Within HSE06 ΔSCF on r2SCAN geometries, a Zn atom (with a share of the trapped electrons; neighbours O at 2.01, 2.02 and 2.03 Å; nearest metal Zn at 2.59 Å; 4.01 Å from the defect) at interstitial H (charge -1; as a hydroxyl; nearest metals Zn at 2.3 Å, Zn at 2.5 Å, Zn at 2.5 Å, Zn at 2.6 Å and Ga at 2.9 Å) in amorphous InGaZnO_x (In/Ga/Zn molar ratio 1/1/4) (remark: not checked against measurements; a learned potential made the glass; it may ionize in a larger cell; metals trap two of the electrons, and in HSE06 such forms are almost never as stable as charge +1; includes a lasting rearrangement of the glass; without the cell's charged background, about 0.2 eV higher per unit of positive charge) is found to have a Zn 2p core-level shift (CLS) from the mean Zn binding energy in the pristine film of -0.21 eV.

An O atom (bonded to 4 In; to 3 In without the defect; 3.26 Å from the defect) at an O vacancy with one H 3.6 Å away (charge -1; as H on metal; the missing O was bonded to 3 In and 1 Ga; the metals nearest to the vacant site are Ga at 1.3 Å, In at 1.7 Å, In at 2.6 Å, In at 2.6 Å and In at 3.7 Å) in amorphous InGaO_x (In/Ga = 3/1) was studied in HSE06 on r2SCAN geometries (remark: such values missed their lab check; a learned potential made the glass; metals trap two of the electrons, and in HSE06 such forms are almost never as stable as charge +1), where its oxygen-17 quadrupolar coupling C_Q equals -3.07 MHz.

The etch step (*O)SiF3 + HF(g) + NH3(g) → *OH + NH3(g) + SiF4(g) (HF breaking the last Si-O back bond, with NH3 as the proton's relay; once the site has reacted with 2 HF) on α-cristobalite SiO<sub>2</sub>(101) surface with a coverage of 4.9 F/nm² (in-plane cell area of 1.63 nm²) was studied in r2SCAN+rVV10 (remark: this method missed its lab check on barriers; a barrierless path may exist; a higher saddle may lie on the way; the saddle covers only a later part of the step), where its activation barrier with respect to the path's initial configuration equals 0.45 eV, its transition state energy E<sub>TS</sub> referenced to the free reactants equals -1.37 eV and its overall energy barrier (largest increase from any state to a subsequent one, including desorption) equals 1.64 eV.

Within r2SCAN+rVV10//rev-vdW-DF2, TaI on Al-precovered (17.2 nm⁻²), Al-terminated Al<sub>3</sub>Ta(110) (A = 1.4 nm²) (remark: the same calculation in rev-vdW-DF2 missed its lab check on clean surfaces; the surface itself rearranges; an adsorbed state may be short-lived) is found to have a formation energy referenced to solid Ta and gas-phase HI and H<sub>2</sub> of -0.08 eV and a ΔE<sub>ads</sub> relative to the clean surface (positive = weaker adsorption) of 0.12 eV.

tetragonal (P42/nmc) ZrO2 with N on 1.56% of the anion sites and Cl on 1.56% of the anion sites (stress-free, Zr32O62NCl cell) was studied in r2SCAN+rVV10, where its Cl effective coordination number equals 3.7 and its average bond length of Cl equals 2.550 Å.

One HF molecule in amorphous SiOₓ with x = 1.75 (modelled as Si40O70) (at one cell's bottleneck, centred 2.72 Å from the nearest atom of the undisturbed glass, closest contact H to O 2.05 Å, at the transition state) was studied in r2SCAN+rVV10 (remark: the glass is a bond-switching model), where its ω<sub>harm</sub> of the guest (highest mode, fixed host) equals 3970 1/cm, its harmonic wavenumber ν̃ of the 2nd highest guest mode in a rigid glass matrix equals 350 1/cm, its 3rd highest guest harmonic frequency in the frozen-host approximation equals 170 1/cm, its 4th highest harmonic frequency of the guest (host atoms fixed) equals 80 1/cm and its 5th highest harmonic frequency of the guest (host atoms fixed) equals 70 1/cm.

a regular As-As bond with added H and F near the interface of Al2O3 on As-terminated In0.5Ga0.5As(001) (depth 1.2 Å in the In<sub>0.5</sub>Ga<sub>0.5</sub>As, upper As-terminated (001) face against Al<sub>2</sub>O<sub>3</sub>, interface 1) was studied in HSE (remark: one site in one model; this method missed its lab check), where its a<sub>iso</sub> (75As, atom with the most spin, q = +1) equals 166.6 MHz.

an adjacent Nb-on-Mo and F-on-S substitution pair in suspended monolayer 2H-MoS<sub>2</sub> was studied in r2SCAN+rVV10 (remark: such values missed their lab check), where its acceptor level (0/−) above E<sub>v</sub> equals 1.84 eV, its acceptor level (0/−) below E<sub>c</sub> equals -0.07 eV and its ε(0/-1) − E<sub>vac</sub> equals -4.32 eV.

Within r2SCAN ΔSCF on r2SCAN+rVV10 geometries, a surface Co atom (bonded to 9 Co, and to C of the adsorbate; 0.1 Å above the adsorbate-free surface's top heavy atom) beside intact adsorbed Pt(MeCp)Me3 on pristine Co(0001) (areal coverage of 1.19 per square nanometer) (remark: its lab check passed, but had no case like this; at best metastable, as a reacted form is lower; about the mean of a spin-split line) is found to have a Co 2p3/2 BE shift from the substrate signal of -0.10 eV, an initial-state contribution to the Co 2p3/2 core-level shift relative to the substrate peak of -0.17 eV and a Co 2p3/2 XPS shift due to final-state effects, measured from the substrate's own peak of 0.07 eV.

Within RPBE on rescaled PBEsol geometries, an unsupported Ø 1.74 nm nanowire with [110] axial orientation, made of CoAl (space group Pm-3m, No. 221) (84-atom Al<sub>42</sub>Co<sub>42</sub> repeat unit) (remark: not checked against measurements) is found to have an energy ΔE above the bulk crystalline phase (T = 0 K) of 0.398 eV per atom and an excess energy normalized by the nominal surface area at 0 K of 2.38 J/m^2.

Within r2SCAN ΔSCF on HSE06 geometries, an added O atom (bonded to 3 Ga at 1.91 to 1.93 Å; 1.2 Å into the Al0.25Ga0.75N from the interface at the N face (000-1) of Al0.25Ga0.75N) at an N dangling bond (backed by three Ga) with O in place of the N (charge 0; 1.2 Å into the Al0.25Ga0.75N from the interface at the N face (000-1) of Al0.25Ga0.75N) in a stack of (0001) Al<sub>0.25</sub>Ga<sub>0.75</sub>N capped with Al<sub>2</sub>O<sub>3</sub> (remark: atoms' shifts narrowly missed their lab check; one small model of the interface; the glass has partly ordered; includes this model's interface dipole) is found to have an O 1s core-level shift with respect to the mean binding energy in the interior of a-Al<sub>2</sub>O<sub>3</sub> without the defect of -0.08 eV.

An O atom (bonded to 3 In; 2.69 Å from the defect) at an O vacancy holding one H (charge -1; as H on metal; the missing O was bonded to 1 In, 1 Ga and 2 Zn; nearest metals Zn at 1.6 Å, Ga at 1.7 Å, Zn at 2.0 Å, In at 2.6 Å and Zn at 3.2 Å) in amorphous InGaZnO_x (In/Ga/Zn molar ratio 4/2/3) was studied in LAK on r2SCAN geometries (remark: such values missed their lab check; a learned potential made the glass; it may ionize in a larger cell; metals trap two of the electrons, and in HSE06 such forms are almost never as stable as charge +1), where its oxygen-17 quadrupolar coupling C_Q equals 5.40 MHz.

Within r2SCAN+rVV10, the reaction O-H* + O-Al(OMe)2* → (O)2Al(OMe)* + MeOH (later ligand exchange; following O-H* + Al(OMe)3 → O-Al(OMe)2* + MeOH; the grafted Al is bonded to one O and two OH of the surface) on hydroxylated α-phase Al<sub>2</sub>O<sub>3</sub>(0001) at 15.3 bridging OH per nm² (simulation cell of area 1.37 nm²) (remark: not checked against measurements) is found to have a ΔE<sub>rxn</sub> (to separated products) of 0.64 eV, a reaction energy with the products still adsorbed of -0.11 eV and an energy required to desorb the gaseous product of 0.75 eV.

Within r2SCAN + Kubo-Greenwood on PBEsol geometries, F randomly substituted for Ni in Ni<sub>2</sub>Al<sub>3</sub> (space group P-3m1, No. 164) (6.0 defects per 100 lattice sites, i.e. 15% of the Ni sublattice, static lattice, directionally averaged) (remark: many defects may have changed form on relaxing) is found to have an electrical resistivity in the T → 0 limit of 129 uOhm cm and a residual electrical resistivity normalized by defect concentration of 22 μΩ cm per % of sites.

Within harmonic transition-state theory on RPBE//rev-vdW-DF2, the reaction Ni(CH2CHCH2)(Cp)* → Ni(Cp)* + CH2CHCH2* on Al/Ni-terminated NiAl(110) precovered with 5.3 CH3 per nm² (A = 0.94 nm²) (remark: DFT didn't follow the whole path; may be too fast, as any rise to the separated fragments isn't counted; the reactant is unbound in this method, so this means little) is found to have a log10 of the forward rate constant in s⁻¹ at 200 °C of -5.2, a log10 of the forward rate constant in s⁻¹ at 300 °C of -2.0 and a log10 of the forward rate constant in s⁻¹ at 400 °C of 0.2.

Interstitial P in luzonite Ga3AlAs4 (space group P-43m) (an ordered alloy) was studied in HSE (remark: a lower state may be missing; a charge may not be stable; this method missed its lab check), where its donor level (+/0) above E<sub>v</sub> equals 0.85 eV, its donor level (+/0) below E<sub>c</sub> equals 0.82 eV, its acceptor level (0/−) above E<sub>v</sub> equals 0.96 eV and its acceptor level (0/−) below E<sub>c</sub> equals 0.71 eV.

Within RPBE//r2SCAN+rVV10, the reaction ZrI* + F* + SiI4(g) → ZrI2* + SiFI3(g) at the added Zr atom (originally bonded to 6 F) on β-ZrF<sub>4</sub>(100) slab with one ZrF<sub>4</sub> unit added (cell area 1.54 nm²) (remark: not checked against measurements) is found to have an energy change on ligand uptake of 0.05 eV.

An As-on-O substitution (As<sub>O</sub>) in m-HfO<sub>2</sub> (substitutional on Wyckoff letter e (multiplicity 4), CN(Hf) = 3, CN(O) = 1, overall mean neighbour distance 2.19 Å) was studied in r2SCAN with HSE06 band edges (remark: an unsure finite-size correction; the host's gap may be too narrow; this method missed its lab check), where its transition level (7+/5+) above E<sub>v</sub> equals 0.90 eV and its transition level (7+/5+) below E<sub>c</sub> equals 4.78 eV.

Within HSE, F at N's lattice site in an m-HfO<sub>2</sub>(010) stack between TiN(001) electrodes, excess O 7.5 nm⁻² (electrode termination layer at interface 1, number of Ti neighbours = 5, sheet density 9.4×10¹³/cm²) (remark: one site in one model) is found to have a net Bader charge of the F atom of -0.84 e.

gaseous Fe(CO)4(PMe3) (name: tetracarbonyl(trimethylphosphine)iron) was studied in binary-encounter-Bethe (BEB) theory on Hartree-Fock orbitals with an ωB97M-V threshold (remark: not checked against measurements; its ionization threshold is unsure), where its σ<sub>ion</sub> (total, electron impact, 50 eV) equals 21.3 Å², its σ<sub>ion</sub> (total, electron impact, 70 eV) equals 23.8 Å², its σ<sub>ion</sub> (total, electron impact, 100 eV) equals 24.3 Å², its σ<sub>ion</sub> (total, electron impact, 200 eV) equals 20.7 Å², its σ<sub>ion</sub> (total, electron impact, 500 eV) equals 12.9 Å² and its σ<sub>ion</sub> (total, electron impact, 1000 eV) equals 8.05 Å².

The complex formed by a Si-site vacancy and O at an interstitial site (V<sub>Si</sub>–O<sub>i</sub>) in zincblende Si<sub>0.5</sub>Ge<sub>0.5</sub> (ordered compound, not a random alloy, M<sub>tot</sub>(q = -1) = 1 μB, M<sub>tot</sub>(q = -2) = 0 μB) was studied in r²SCAN (remark: the same atoms are lower as another defect; such values missed their lab check), where its relaxation energy in charge state -1, from the equilibrium geometry of charge state -2 equals 0.12 eV, its HR factor, q = -1, starting at the q = -2 geometry equals 8.5, its effective vibrational energy ħΩ of the charge -1 state along the -1/-2 configuration coordinate equals 15 meV, its relaxation energy in charge state -2, from the equilibrium geometry of charge state -1 equals 0.13 eV, its HR factor, q = -2, starting at the q = -1 geometry equals 8.6 and its effective vibrational energy ħΩ of the charge -2 state along the -1/-2 configuration coordinate equals 15 meV.

Within r2SCAN+rVV10, a top In atom (originally bonded to 3 O and 3 F) carrying 3 I (the surface has 3 F fewer) on fluorinated (111) facet of bixbyite In<sub>2</sub>O<sub>3</sub> carrying 3.4 F per square nanometre (cell area 1.78 nm²) (remark: a state may be metastable) is found to have a Bader charge on In of 1.71 e, a summed ligand Bader charge of -1.29 e, a displacement of the In atom away from the surface of 0.12 Å, a minimum bond length of the In atom to the surface of 2.10 Å and a N<sub>b</sub>(In–surface), remaining of 3.

La on Zr's site next to a vacancy of O in monoclinic ZrO2 (space group P21/c) (charge +2, spin 1/2, on the O site with 3 Zr at a mean 2.09 Å, about C1 symmetry, nucleus: Zr with 6 O at 1.98 to 2.15 Å, 2.15 Å from the atom with the most spin) was studied in PBEsol on HSE06 geometries (remark: the isotropic part lacks core polarization), where its ⁹¹Zr dipolar hyperfine term T (A∥ = a<sub>iso</sub> + 2T) equals 0.00 MHz.

An ordered alloy with Be on 1 of 8 Al sites in AlN (space group P63mc) (wurtzite structure, neutral Al7BeN8 cell of symmetry P3m1) was studied in GGA-PBEsol (remark: may be of another magnetic state), where its average lattice constant a (per host unit cell) equals 3.097 Å and its mean c lattice constant per host cell equals 4.902 Å.